Simulation summary

Q: What does DFT (r2SCAN) give for Zr2V4Zn3N3 (C2/c)?
A: The E_f is -0.98 eV/atom.